Relaxed structures from a DFT study of interstitial H near the interface of amorphous SiO2 on β-Ga2O3(-201)

They can include metastable forms and reference structures, such as a clean host or a free molecule. Learned potentials proposed many of the starting structures, and made any amorphous part.

A periodic cell (Ga60HO156Si33, charge +1), relaxed in r2SCAN:
250
Lattice="10.5862 0 0 0.3246 10.5813 0 0 0 27.0751" pbc="T T T"
Ga 7.999 0.595 0.33
Ga 4.059 6.869 0.251
Ga 10.243 2.937 0.67
Ga 1.775 4.777 0.673
O 3.527 5.185 0.836
O 5.804 7.221 0.827
O 9.755 1.16 0.854
O 8.051 9.403 0.881
O 1.411 3.062 1.141
O 8.965 6.543 1.066
O 2.054 0.353 1.221
Ga 6.372 8.876 1.292
O 10.761 8.911 1.259
O 6.912 1.614 1.373
O 3.039 8.023 1.37
O 4.112 2.398 1.48
O 6.34 4.464 1.485
O 5.122 10.127 1.513
O 9.058 3.901 1.668
O 0.87 6.015 1.673
Ga 4.549 4.092 2.234
Ga 6.492 6.137 2.207
Ga 9.06 8.496 2.248
Ga 0.159 0.105 2.272
Ga 5.294 1.211 2.349
Ga 7.435 3.146 2.275
Ga 2.468 2.108 2.412
Ga 1.516 7.569 2.438
Ga 3.522 9.625 2.419
Ga 9.791 5.49 2.511
O 7.202 7.993 2.959
O 0.79 1.541 3.319
O 5.071 5.7 3.345
O 1.718 9.323 3.331
O 9.536 10.068 3.258
O 2.988 3.684 3.415
O 10.033 7.296 3.427
O 3.499 0.755 3.461
O 5.794 2.879 3.453
O 6.384 0.095 3.619
O 7.966 5.606 3.598
O 8.531 2.276 3.657
O 0.141 4.399 3.747
H 8.002 6.578 3.728
O 4.55 8.534 3.657
O 2.333 6.533 3.79
Ga 8.046 0.596 4.195
Ga 10.23 2.693 4.218
Ga 1.862 4.82 4.269
Ga 4.054 6.878 4.282
Ga 6.187 9.062 4.269
Ga 1.556 9.431 5.239
Ga 3.42 0.938 5.319
Ga 5.59 3.075 5.271
Ga 9.972 7.331 5.32
Ga 7.795 5.195 5.526
O 3.239 9.832 5.838
O 5.114 1.395 5.863
O 7.304 3.499 5.85
O 9.512 5.644 5.91
O 1.064 7.767 5.853
O 0.058 0.039 6.011
O 6.578 6.426 6.047
O 8.727 8.504 5.985
O 7.903 0.704 6.061
O 2.265 2.147 6.081
O 10.104 2.808 6.082
O 4.451 4.263 6.077
O 1.698 4.912 6.12
O 3.863 7.028 6.116
O 6.024 9.162 6.088
Ga 6.101 0.362 7.143
Ga 0.713 1.554 7.1
Ga 8.321 2.433 7.107
Ga 2.913 3.662 7.137
Ga 10.54 4.534 7.147
Ga 5.043 5.796 7.143
Ga 2.097 6.666 7.112
Ga 7.2 7.939 7.139
Ga 4.24 8.805 7.139
Ga 9.4 10.032 7.054
O 9.514 1.212 8.104
O 3.292 5.408 8.134
O 0.554 6.081 8.143
O 5.452 7.552 8.111
O 2.693 8.201 8.116
O 7.625 9.673 8.088
O 4.863 10.358 8.118
O 6.786 1.872 8.177
O 1.117 3.304 8.174
O 8.947 3.961 8.15
O 10.428 8.937 8.238
O 1.722 0.477 8.317
O 6.126 4.707 8.304
O 8.267 6.801 8.28
O 3.942 2.602 8.374
Ga 7.786 5.149 8.948
Ga 9.95 7.274 8.852
Ga 1.521 9.389 8.876
Ga 3.39 0.941 8.996
Ga 5.611 3.062 8.988
Ga 9.358 1.33 9.961
Ga 3.136 5.522 10.002
Ga 5.274 7.668 9.985
Ga 7.435 9.815 9.972
Ga 0.966 3.417 10.064
O 7.008 8.079 10.397
O 9.167 10.228 10.396
O 4.84 5.952 10.464
O 0.434 1.756 10.583
O 2.651 3.866 10.616
O 9.822 7.301 10.696
O 4.182 8.923 10.68
O 1.319 9.419 10.702
O 5.977 0.371 10.813
O 3.156 1.142 10.802
O 5.628 3.238 10.835
O 7.67 5.196 10.802
O 2.023 6.77 10.754
O 10.358 4.569 10.93
O 8.325 2.281 11.278
Ga 7.982 7.04 11.629
Ga 10.226 9.167 11.624
Ga 0.5 6.173 11.703
Ga 5.743 4.917 11.828
Ga 2.695 8.366 11.75
Ga 1.494 0.696 11.924
Ga 6.432 1.836 11.985
Ga 3.551 2.801 12.038
Ga 8.776 4.129 12.009
Ga 4.668 10.451 11.967
O 8.646 8.654 12.47
O 6.371 6.481 12.627
O 10.383 0.164 12.65
O 2.944 9.997 12.7
O 4.77 1.585 12.797
O 0.703 7.856 12.831
O 1.933 2.303 12.939
O 4.2 4.423 12.852
Ga 9.129 1.399 12.975
O 1.432 5.146 13.012
O 8.978 5.947 12.959
O 3.659 7.273 12.984
O 6.982 3.695 13.17
O 5.706 9.371 13.178
O 7.477 0.741 13.35
O 9.695 3.097 13.365
Ga 3.097 5.691 13.624
Ga 7.481 9.508 13.565
Ga 5.383 7.637 13.718
Ga 0.853 3.537 13.757
Si 8.418 6.572 14.439
O 7.384 7.844 14.538
Si 0.564 7.883 14.469
Si 6.984 3.867 14.834
O 0.876 9.381 14.942
O 1.674 6.853 15.052
O 9.784 7.226 15.055
O 7.795 5.251 15.173
O 4.807 7.234 15.389
O 7.653 2.544 15.508
O 5.492 3.967 15.494
O 0.735 4.194 15.461
O 9.246 0.388 15.592
O 3.141 5.147 15.651
Si 1.504 5.498 15.962
Si 0.477 10.442 16.089
O 1.126 1.153 16.279
Si 8.091 1.258 16.378
O 3.222 2.777 16.409
Si 4.173 4.077 16.404
Si 4.829 8.031 16.753
O 3.881 9.374 16.83
O 6.841 0.344 16.867
O 6.356 8.478 17.137
Si 2.097 2.009 17.287
O 0.949 5.956 17.379
O 0.494 9.56 17.432
O 8.894 1.709 17.696
O 4.47 4.556 17.927
O 4.218 7.13 17.974
Si 6.731 9.794 17.988
O 2.987 1.056 18.214
O 8.077 4.138 18.162
O 1.276 2.967 18.312
Si 3.789 10.114 18.284
O 9.12 6.427 18.681
Si 8.429 2.721 18.848
Si 4.849 5.9 18.793
O 6.45 6.123 18.788
Si 10.741 6.28 18.757
O 5.345 10.141 18.814
Si 0.98 9.214 18.938
O 7.98 9.535 19
Si 7.879 5.463 19.078
O 2.571 9.437 19.142
O 0.721 7.67 19.305
O 7.055 2.19 19.537
Si 0.598 3.451 19.716
O 0.512 5.064 19.742
O 9.693 2.829 19.846
O 10.538 10.111 19.833
O 4.278 5.893 20.308
Si 8.987 9.803 20.251
O 7.876 4.978 20.624
Si 6.923 1.556 21.033
O 1.391 3.055 21.046
O 8.083 0.451 21.105
O 5.468 0.89 21.26
O 9.083 8.555 21.289
O 3.293 10.3 21.719
Si 4.368 5.6 21.915
Si 7.275 4.356 21.998
O 7.302 2.739 22.064
Si 4.123 0.828 22.153
O 3.53 2.31 22.188
O 5.714 4.737 22.155
Si 2.32 3.35 22.328
O 3.008 4.811 22.333
O 0.87 8.794 22.529
Si 9.808 8.657 22.74
Si 2.145 9.789 22.808
O 4.493 6.899 22.889
O 8.241 4.925 23.158
O 1.165 0.591 23.302
O 9.268 10.006 23.483
O 9.297 7.354 23.565
O 4.554 0.509 23.68
O 1.449 3.113 23.708
O 3.044 9.203 24.017
Si 8.238 6.231 24.106
O 6.701 6.65 24.241
Si 0.898 1.741 24.377
Si 5.187 7.188 24.354
Si 4.384 9.905 24.638
O 9.901 1.629 24.72
O 5.494 8.76 24.682
Si 8.982 0.266 24.856
O 4.233 6.657 25.54
O 7.654 0.733 25.625
O 8.678 5.815 25.597
O 1.63 1.446 25.816
O 9.917 9.747 25.916
O 4.061 10.5 26.116
O 10.786 7.249 26.298
O 1.797 9.381 26.33
Si 2.238 0.189 26.655
O 10.671 4.647 26.739
Si 9.753 6.061 26.744
Si 0.357 8.802 26.676

A periodic cell (Ga60HO156Si33, charge +1), relaxed in r2SCAN:
250
Lattice="10.5862 0 0 0.3246 10.5813 0 0 0 27.0751" pbc="T T T"
Ga 4.073 6.781 0.324
Ga 8.001 0.611 0.36
Ga 10.241 2.922 0.637
Ga 1.733 4.771 0.704
O 9.758 1.139 0.83
Ga 6.235 8.948 0.769
O 3.483 5.147 0.91
O 5.818 7.218 0.929
O 7.966 9.388 0.89
O 8.947 6.611 1.072
O 2.029 0.366 1.202
O 1.385 3.058 1.176
O 10.748 8.927 1.225
O 3.005 7.998 1.325
O 6.916 1.653 1.362
O 6.279 4.464 1.427
O 5.08 10.137 1.392
O 4.089 2.386 1.464
O 9.04 3.907 1.563
O 0.788 6.018 1.65
Ga 4.544 4.072 2.243
Ga 9.058 8.448 2.187
Ga 0.14 0.089 2.27
Ga 5.298 1.22 2.296
Ga 7.432 3.22 2.284
Ga 6.568 6.07 2.282
Ga 2.459 2.092 2.417
Ga 1.477 7.541 2.44
Ga 3.494 9.608 2.356
Ga 9.693 5.471 2.56
O 9.488 10.051 3.192
O 0.789 1.503 3.331
O 7.3 7.938 3.25
O 1.7 9.304 3.302
O 3.505 0.714 3.424
O 5.785 2.887 3.436
O 2.994 3.642 3.441
O 5.079 5.689 3.355
O 10.039 7.298 3.419
O 7.947 5.378 3.463
O 6.354 0.119 3.551
O 8.539 2.264 3.614
O 4.518 8.525 3.588
O 0.146 4.365 3.71
O 2.335 6.497 3.749
H 7.704 7.405 3.952
Ga 8.025 0.594 4.15
Ga 10.226 2.673 4.207
Ga 6.074 9.16 4.248
Ga 1.855 4.792 4.257
Ga 4.047 6.87 4.259
Ga 1.553 9.422 5.218
Ga 3.407 0.938 5.287
Ga 5.591 3.071 5.258
Ga 7.79 5.189 5.329
Ga 9.978 7.305 5.311
O 5.105 1.384 5.832
O 7.296 3.513 5.837
O 1.074 7.754 5.826
O 3.24 9.825 5.806
O 9.492 5.621 5.868
O 0.052 0.03 5.985
O 7.889 0.694 6.019
O 6.597 6.413 5.994
O 8.734 8.487 5.969
O 2.257 2.141 6.061
O 10.095 2.8 6.067
O 4.444 4.255 6.064
O 1.689 4.907 6.104
O 3.865 7.027 6.089
O 6.007 9.171 6.066
Ga 9.391 10.028 7.025
Ga 6.093 0.359 7.125
Ga 0.703 1.549 7.081
Ga 8.308 2.443 7.077
Ga 2.905 3.66 7.122
Ga 10.519 4.532 7.123
Ga 5.062 5.787 7.1
Ga 2.098 6.657 7.096
Ga 7.206 7.918 7.098
Ga 4.236 8.801 7.123
O 9.501 1.205 8.074
O 3.29 5.409 8.114
O 0.542 6.081 8.114
O 5.459 7.544 8.078
O 2.691 8.198 8.097
O 7.62 9.668 8.059
O 4.856 10.355 8.103
O 6.777 1.871 8.15
O 1.113 3.303 8.153
O 8.952 3.942 8.155
O 10.425 8.936 8.217
O 1.715 0.473 8.296
O 6.119 4.708 8.293
O 8.264 6.8 8.266
O 3.937 2.599 8.357
Ga 9.946 7.275 8.835
Ga 7.786 5.144 8.918
Ga 1.516 9.385 8.857
Ga 3.382 0.94 8.977
Ga 5.606 3.063 8.971
Ga 9.356 1.334 9.932
Ga 7.438 9.813 9.945
Ga 0.966 3.418 10.043
Ga 3.139 5.521 9.981
Ga 5.28 7.663 9.956
O 7.01 8.079 10.379
O 9.168 10.232 10.378
O 4.841 5.954 10.453
O 0.43 1.757 10.562
O 2.652 3.866 10.601
O 2.03 6.768 10.746
O 9.83 7.304 10.681
O 4.19 8.915 10.663
O 1.323 9.418 10.685
O 5.985 0.367 10.798
O 3.156 1.14 10.784
O 5.63 3.238 10.821
O 7.673 5.197 10.782
O 10.366 4.572 10.921
O 8.328 2.283 11.262
Ga 7.984 7.039 11.609
Ga 10.229 9.168 11.605
Ga 0.505 6.176 11.694
Ga 2.703 8.362 11.737
Ga 5.746 4.92 11.814
Ga 1.497 0.694 11.903
Ga 4.674 10.448 11.947
Ga 6.436 1.835 11.97
Ga 3.553 2.801 12.021
Ga 8.781 4.134 11.991
O 8.649 8.655 12.451
O 10.388 0.163 12.637
O 6.375 6.481 12.618
O 2.949 9.996 12.681
O 4.772 1.583 12.778
O 4.204 4.421 12.844
O 0.712 7.86 12.825
Ga 9.136 1.404 12.947
O 1.934 2.303 12.922
O 8.985 5.952 12.942
O 1.437 5.15 13.007
O 3.664 7.276 12.988
O 6.987 3.696 13.169
O 5.709 9.371 13.168
O 7.486 0.746 13.341
O 9.7 3.101 13.35
Ga 7.485 9.513 13.542
Ga 3.103 5.69 13.614
Ga 0.858 3.538 13.745
Ga 5.392 7.638 13.717
Si 8.427 6.579 14.421
O 7.388 7.848 14.522
Si 0.574 7.887 14.462
Si 7 3.875 14.83
O 0.889 9.382 14.948
O 9.788 7.238 15.041
O 1.675 6.852 15.054
O 7.815 5.258 15.163
O 4.818 7.241 15.398
O 7.671 2.558 15.518
O 5.516 3.994 15.51
O 0.758 4.189 15.456
O 9.272 0.402 15.606
O 3.156 5.163 15.674
Si 1.515 5.497 15.967
Si 0.502 10.449 16.093
O 1.164 1.153 16.277
Si 8.122 1.278 16.391
O 3.265 2.789 16.413
Si 4.198 4.102 16.423
Si 4.849 8.033 16.763
O 3.893 9.369 16.848
O 6.871 0.367 16.889
O 6.378 8.491 17.126
Si 2.137 2.013 17.278
O 0.948 5.948 17.385
O 0.52 9.577 17.446
O 8.939 1.734 17.703
O 4.493 4.575 17.955
O 4.264 7.143 18.008
Si 6.753 9.8 17.985
O 3.027 1.066 18.212
O 8.16 4.167 18.207
O 1.317 2.977 18.3
Si 3.811 10.12 18.295
Si 4.88 5.911 18.836
O 6.486 6.118 18.841
Si 0.198 6.282 18.785
O 9.163 6.449 18.759
O 5.37 10.138 18.822
Si 8.504 2.739 18.87
Si 0.999 9.227 18.952
O 7.999 9.521 18.992
Si 7.923 5.476 19.135
O 2.588 9.467 19.165
O 0.776 7.675 19.314
O 7.118 2.224 19.548
Si 0.678 3.447 19.723
O 0.58 5.062 19.766
O 10.538 10.109 19.849
O 9.771 2.823 19.873
Si 8.983 9.794 20.255
O 4.314 5.918 20.363
O 7.914 4.985 20.681
Si 6.924 1.583 21.028
O 1.539 3.024 21.012
O 8.029 0.421 21.112
O 5.415 1.019 21.207
O 9.09 8.541 21.287
O 3.265 10.355 21.735
Si 7.295 4.356 22.044
Si 4.391 5.609 21.973
O 7.325 2.737 22.087
Si 4.149 0.817 22.189
O 5.735 4.742 22.202
Si 2.334 3.338 22.384
O 3.04 4.794 22.377
O 3.521 2.262 22.487
O 0.87 8.822 22.534
Si 9.811 8.65 22.737
Si 2.146 9.805 22.83
O 4.514 6.888 22.993
O 8.224 4.924 23.232
O 1.178 0.575 23.412
O 9.218 9.979 23.476
O 4.751 0.266 23.591
O 9.351 7.332 23.562
O 1.323 3.143 23.675
O 3.08 9.164 23.99
Si 8.269 6.255 24.142
O 6.76 6.788 24.257
Si 0.801 1.78 24.388
Si 5.201 7.133 24.475
O 9.797 1.619 24.677
Si 4.375 9.887 24.667
Si 8.921 0.233 24.852
O 5.372 8.688 25.073
O 8.688 5.861 25.641
O 4.317 6.447 25.628
O 7.594 0.657 25.654
O 1.474 1.559 25.873
O 9.889 9.721 25.895
O 3.649 0.133 26.004
O 0.239 7.258 26.296
O 1.784 9.456 26.28
Si 2.168 0.291 26.631
O 10.689 4.655 26.708
Si 0.37 8.817 26.652
Si 9.787 6.081 26.779

A periodic cell (Ga60HO156Si33, charge -1), relaxed in r2SCAN:
250
Lattice="10.5862 0 0 0.3246 10.5813 0 0 0 27.0751" pbc="T T T"
Ga 4.08 6.856 0.272
Ga 8.002 0.632 0.36
Ga 10.277 2.899 0.657
Ga 1.771 4.771 0.706
O 9.807 1.118 0.771
O 3.521 5.178 0.808
O 5.816 7.191 0.753
O 8.052 9.435 0.831
O 8.993 6.517 1.03
O 1.448 3.029 1.102
O 2.055 0.329 1.205
Ga 6.371 8.845 1.244
O 10.778 8.86 1.235
O 6.945 1.726 1.332
O 6.321 4.498 1.424
O 3.062 8.012 1.405
O 4.111 2.413 1.469
O 5.121 10.123 1.45
O 9.1 3.852 1.618
O 0.852 5.984 1.712
Ga 0.186 0.095 2.235
Ga 5.332 1.243 2.244
Ga 4.585 4.127 2.223
Ga 6.605 6.141 2.244
Ga 9.028 8.471 2.236
Ga 7.451 3.262 2.346
Ga 2.478 2.119 2.424
Ga 1.505 7.559 2.44
Ga 3.586 9.611 2.457
Ga 9.7 5.472 2.558
O 7.213 7.931 2.766
O 9.552 10.088 3.15
O 0.778 1.549 3.289
O 5.091 5.741 3.322
O 1.733 9.314 3.332
O 5.779 2.97 3.446
O 2.987 3.711 3.391
O 7.953 5.291 3.445
O 10.027 7.296 3.437
O 3.442 0.755 3.454
O 6.247 0.255 3.555
O 8.499 2.211 3.68
O 4.665 8.588 3.706
O 0.14 4.377 3.751
O 2.362 6.56 3.802
Ga 7.979 0.486 4.173
Ga 10.189 2.672 4.19
Ga 1.856 4.843 4.239
Ga 4.103 6.929 4.259
Ga 6.371 9.119 4.28
H 7.93 9.254 4.635
Ga 1.555 9.422 5.225
Ga 3.436 0.93 5.296
Ga 5.61 3.077 5.258
Ga 7.776 5.224 5.286
Ga 9.966 7.294 5.311
O 5.101 1.42 5.901
O 7.287 3.558 5.887
O 9.471 5.619 5.896
O 1.063 7.766 5.859
O 3.219 9.848 5.865
O 0.062 0.024 6.026
O 6.604 6.423 6.04
O 7.897 0.71 6.09
O 2.278 2.138 6.086
O 10.103 2.8 6.077
O 4.456 4.258 6.085
O 1.694 4.917 6.106
O 3.874 7.031 6.111
O 5.98 9.185 6.164
O 8.875 8.385 6.286
Ga 6.102 0.348 7.145
Ga 0.717 1.553 7.072
Ga 8.307 2.44 7.064
Ga 2.912 3.67 7.107
Ga 10.517 4.535 7.109
Ga 5.071 5.792 7.102
Ga 2.106 6.672 7.085
Ga 7.201 7.926 7.148
Ga 4.265 8.813 7.12
Ga 9.415 10.042 7.093
O 9.519 1.215 8.1
O 3.285 5.416 8.124
O 0.539 6.091 8.124
O 5.458 7.531 8.126
O 2.716 8.2 8.127
O 7.623 9.687 8.136
O 6.79 1.872 8.205
O 1.114 3.316 8.161
O 8.966 3.924 8.189
O 4.861 10.367 8.174
O 1.708 0.505 8.35
O 6.098 4.719 8.343
O 3.917 2.633 8.401
O 8.223 6.807 8.38
O 10.442 8.995 8.354
Ga 9.934 7.297 8.805
Ga 7.786 5.12 8.921
Ga 1.561 9.396 8.886
Ga 3.384 0.963 8.99
Ga 5.605 3.059 8.975
Ga 9.349 1.354 9.927
Ga 0.959 3.426 10.029
Ga 3.133 5.532 9.969
Ga 5.271 7.682 9.971
Ga 7.418 9.844 9.98
O 4.817 5.982 10.499
O 6.978 8.123 10.47
O 9.136 10.283 10.47
O 0.406 1.786 10.612
O 2.627 3.896 10.633
O 9.828 7.318 10.687
O 4.191 8.93 10.71
O 1.343 9.447 10.728
O 3.15 1.16 10.812
O 5.598 3.239 10.843
O 7.656 5.189 10.805
O 2.041 6.782 10.767
O 5.971 0.383 10.861
O 10.364 4.58 10.931
O 8.314 2.303 11.271
Ga 7.998 7.038 11.603
Ga 10.231 9.177 11.606
Ga 0.504 6.187 11.674
Ga 5.745 4.929 11.803
Ga 2.702 8.381 11.763
Ga 1.497 0.698 11.916
Ga 6.418 1.86 12.008
Ga 3.552 2.803 12.011
Ga 8.783 4.139 11.986
Ga 4.672 10.461 11.979
O 8.679 8.636 12.5
O 10.396 0.164 12.673
O 6.387 6.466 12.653
O 2.953 10.012 12.724
O 4.758 1.598 12.823
O 0.712 7.854 12.832
Ga 9.131 1.407 12.898
O 1.938 2.31 12.945
O 4.209 4.419 12.855
O 1.416 5.167 13.021
O 8.976 5.942 12.954
O 3.658 7.292 13.016
O 6.971 3.674 13.181
O 5.706 9.382 13.213
O 7.492 0.751 13.362
O 9.685 3.102 13.356
Ga 7.491 9.515 13.541
Ga 3.098 5.685 13.574
Ga 0.843 3.54 13.73
Ga 5.397 7.635 13.718
Si 8.406 6.571 14.42
Si 0.556 7.873 14.46
O 7.385 7.851 14.547
Si 6.981 3.862 14.83
O 0.867 9.372 14.943
O 9.778 7.211 15.05
O 1.667 6.864 15.073
O 7.787 5.25 15.169
O 4.826 7.222 15.4
O 7.652 2.55 15.53
O 5.492 3.957 15.508
O 0.735 4.184 15.451
O 9.231 0.362 15.621
O 3.137 5.144 15.653
Si 1.502 5.491 15.946
Si 0.468 10.428 16.085
O 1.115 1.143 16.286
Si 8.084 1.253 16.379
O 3.217 2.772 16.422
Si 4.164 4.076 16.398
Si 4.836 8.026 16.752
O 3.89 9.371 16.829
O 6.824 0.352 16.876
O 6.359 8.475 17.153
Si 2.086 2.002 17.286
O 0.948 5.929 17.377
O 0.503 9.542 17.428
O 8.881 1.696 17.707
O 4.462 4.554 17.926
O 4.219 7.133 17.979
Si 6.728 9.797 17.992
O 2.972 1.044 18.217
O 8.072 4.131 18.156
O 1.263 2.954 18.316
Si 3.788 10.106 18.282
Si 10.738 6.267 18.744
O 9.116 6.421 18.67
Si 8.415 2.716 18.848
Si 4.844 5.896 18.789
O 6.447 6.117 18.784
O 5.341 10.142 18.819
Si 0.985 9.197 18.932
O 7.982 9.538 18.998
Si 7.875 5.457 19.071
O 2.576 9.415 19.136
O 0.72 7.654 19.297
O 7.038 2.196 19.541
Si 0.585 3.443 19.717
O 0.497 5.056 19.74
O 9.678 2.826 19.847
O 10.548 10.101 19.824
Si 8.997 9.801 20.246
O 4.275 5.885 20.303
O 7.877 4.97 20.613
Si 6.929 1.551 21.036
O 1.372 3.051 21.047
O 8.107 0.465 21.083
O 5.489 0.859 21.269
O 9.083 8.555 21.278
O 3.305 10.273 21.689
Si 4.372 5.585 21.911
Si 7.281 4.351 21.996
Si 4.121 0.81 22.136
O 3.537 2.297 22.11
O 7.312 2.733 22.063
O 5.713 4.711 22.131
Si 2.327 3.328 22.318
O 3.012 4.791 22.317
O 0.866 8.786 22.508
Si 9.801 8.659 22.741
Si 2.148 9.774 22.787
O 4.508 6.879 22.874
O 8.245 4.927 23.142
O 1.184 0.591 23.246
O 9.282 7.351 23.546
O 9.26 10.013 23.458
O 4.518 0.525 23.673
O 1.482 3.083 23.701
O 3.047 9.186 23.987
Si 8.243 6.22 24.119
O 6.699 6.618 24.25
Si 0.925 1.706 24.37
Si 5.189 7.18 24.355
O 5.517 8.764 24.59
Si 4.386 9.889 24.62
O 9.93 1.597 24.695
Si 9.004 0.237 24.866
O 4.207 6.698 25.522
O 7.688 0.719 25.626
O 8.721 5.784 25.578
O 1.674 1.389 25.779
O 9.965 9.677 25.844
O 4.078 10.458 26.098
O 0.24 7.205 26.267
O 1.825 9.336 26.315
Si 2.257 0.143 26.662
O 10.717 4.623 26.706
Si 9.794 6.022 26.745
Si 0.383 8.754 26.667
